Computed values

At the DFT (r2SCAN) level, CsCl-type caesium iodide (Pm$\bar{3}$m, No. 221) shows an effective mass of electrons of 0.30 m_e. In the lab, it shows an electron mass of 0.96 m_e (CsCl type, polaron mass).
At the DFT (PBE) level, orthorhombic Ru$_2$CTe (Pmn2$_1$, No. 31) shows a cell volume per atom of 15.6 Å³ per atom.